Simulation summary

| Formula | Symmetry | System | Theory | Remark | Result | experiment |
|---|---|---|---|---|---|---|
| CuMoO4 | Cmcm | (110) surface, 9.6 Å film | DFT-r2SCAN | doubtful: differences from other cells or methods may come from unequal k-meshes, smearings or other settings | largest spin moment on one atom 0.364 μB | - |
| Ge3La2Pd4Si | P-4m2, tetragonal | neutral point defect V_Ge (5-fold site), supercell of 30 atoms | DFT-r2SCAN | - | density of states within about 0.4 eV of the Fermi level 0.515 states/eV per atom | - |
| zinc gallate | I4_1/amd, tetragonal | point defect Pd_Ga, 1/8 substitution | WC | doubtful: the moment doesn't fit the electron count, so bands are partly filled on this k-mesh | net spin moment of the cell 0.875 μB; largest spin moment on one atom 0.482 μB | - |
| LaAlGe | P63/mmc | - | optB88-vdW | doubtful | density of states within about 0.4 eV of the Fermi level 0.299 states/eV per atom | - |
| Sc3NiAl5 | P-62m | - | DFT-r2SCAN | - | formation energy -0.60 eV/atom | - |
| CoTeY3(0 1 0) | P2_1/m, monoclinic | slab thickness = 9.7 Å | DFT-HSE06 | doubtful: it includes the strain energy of another functional's geometry | surface energy 1.07 J/m2 | - |
| lanthanum disilicate(1 1 0) | C2/m, monoclinic | slab thickness = 11.4 Å | DFT-PBEsol | - | electron affinity 1.40 eV | - |
| AuMoV2(1 1 0) | P4/mmm, tetragonal | slab thickness = 4.4 Å | r2SCAN+D3(BJ)+SOC | - | density of states within about 0.2 eV of the Fermi level 1.120 states/eV per atom | - |
| MoNi8(1 0 0) | I4/mmm, tetragonal | slab thickness = 3.7 Å | EAM (force field) | - | surface energy 1.98 J/m2 | - |
| SnTi3(1 0 0) | I4/mmm, tetragonal | slab thickness = 4.0 Å | DFT (LDA) | doubtful: it includes the strain energy of another functional's geometry | surface energy 1.88 J/m2 | - |
| CNbV2(0 1 0) | Cmcm, orthorhombic | slab thickness = 4.4 Å | DFT-HSE06 | - | density of states within about 0.2 eV of the Fermi level 0.989 states/eV per atom | - |
| AlTi2W(1 1 0) | P4/mmm, tetragonal | slab thickness = 9.1 Å | rMS-RPBEl | - | density of states within about 0.2 eV of the Fermi level 0.949 states/eV per atom | - |
| Pt2Si2TiZr | P-4m2, tetragonal | point defect Ge_Si (site 2 of 2), 1/8 substitution | DFT-HSE06 | - | calculated widest gap near the Fermi level 1.754 eV; calculated gap between filled and empty levels 1.754 eV | - |
| Chevrel-phase Mo3Se4 | - | - | GFN1-xTB (tight binding) | - | calculated widest gap near the Fermi level 0.995 eV; calculated gap between filled and empty levels 0.000 eV | band gap = 0 eV (Chevrel phase, a metal, no gap) |
| Mg4Ag5Zn | P4/mmm | (110) surface, 9.2 Å film | HSE12 | doubtful: it includes the strain energy of another functional's geometry | surface energy 0.90 J/m2 | - |
| Bi2O6U(10-11) | P-3m1, trigonal | slab thickness = 9.5 Å | HISS | - | ionization energy 6.96 eV | - |
| BaSiO3 | R-3m | - | DFT-r2SCAN | - | formation energy -3.03 eV/atom | BaSiO3 (P212121): formation enthalpy = -389.18 kcal/mol (298 K) |
| Al3FeRh2 | P4/mmm, tetragonal | neutral point defect V_Fe, 24-atom supercell, elemental reference states | DFT (LDA) | doubtful: it includes the strain energy of another functional's geometry | formation energy 1.21 eV | - |
| CuFe8MnNi2Pd4 | I4/mmm, tetragonal | - | DFT-PBEsol | doubtful | net magnetic moment 1.46 μB/atom | - |
| Ga2S2Te | I4_1md, tetragonal | point defect Mo_Ga, 1/16 substitution | DFT-r2SCAN | doubtful: the run may have ended in a false, metastable or unconverged electronic or spin state | net spin moment of the cell 1 μB; largest spin moment on one atom 0.672 μB | - |
| AuAg2 | Fddd | Cd substituting for Ag (next to 8 Ag and 4 Au), 1 in 16 | r2SCAN-L | - | density of states within about 0.4 eV of the Fermi level 0.278 states/eV per atom | - |
| MoPRh(0 1 0) | Pnma, orthorhombic | slab thickness = 7.8 Å | r2SCAN+rVV10 | - | work function 4.81 eV | - |
| Ca2Cl11Ge2INa4 | P1, triclinic | middle one of the dopant pairs | r2SCANh | - | calculated widest gap near the Fermi level 4.630 eV; calculated gap between filled and empty levels 4.630 eV | - |
| BeCd4Te5 | Cm | S substituting for Te (next to 1 Be), 1 in 15 | r2SCAN+SOC | doubtful: it includes the strain energy of another functional's geometry | substitution energy -0.58 eV | - |